DFT results

Q: What does PBE give for KHf3O5N (space group Pmc21)?
A: The net magnetic moment μ is 0.0 μB per atom.